orthorhombic Au2Ni3Ti (space group Cmmm, No. 65), in the TiPd3Au2 lattice
functional: DFT (LDA)
calculated band gap: 0.00 eV

hexagonal AlAs3B2 (space group P6_3mc, No. 186)
functional: sX-LDA
calculated band gap: 0.51 eV

MgSn3O4 (space group P4mm)
functional: HSE06@PBE
calculated band gap: 1.74 eV

Na6Si2O7 (space group P2/c), +1% biaxial strain in the (001) plane
functional: DFT (LDA)
calculated band gap: 3.26 eV